[ωB97X-D3(BJ)] gaseous Cu(acac)(PMe3)⁺, doublet, cation of: (acetylacetonato)(trimethylphosphine)copper: shortest Cu-O distance (center to ligand) = 1.825 Å, longest Cu-O distance (center to ligand) = 1.882 Å, Cu-P distance = 2.262 Å, O-Cu-O angle = 99 degrees, smallest O-Cu-P angle = 95 degrees, largest O-Cu-P angle = 166 degrees